Computed values

| crystal | symmetry | theory | remark | result |
|---|---|---|---|---|
| Mg3Mn2N10Ti5 | #8 | DFT (r2SCAN) | - | volume 9.6 Å³/atom |
| BaO4 | #71 | r2SCAN+rVV10 | - | volume 16.4 Å³/atom |
| BeGeN2 | P21 | hybrid DFT (HSE06) | - | volume 9.1 Å³/atom |
| Nb3O26SbTi8 | #10 | DFT (r2SCAN) | - | calculated band gap 2.72 eV |
| AlLiSe2SiTe2 (011) surface | #5 | r2SCAN+rVV10 | perhaps lowered by a distortion | surface energy 0.55 J/m2 |
| Li2Mo2O7 | P-1 | hybrid DFT (HSE06) | - | calculated least direct gap 4.29 eV; calculated band gap with spin-orbit coupling 4.03 eV |
| C15 Al2Sc | - | DFT (r2SCAN) | - | bulk modulus 95 GPa |
| Al2Ge5O13 | #2 | r2SCAN+rVV10 | - | density 5.69 g/cm³; energy above competing phases 21 meV/atom; cohesive energy 5.49 eV/atom |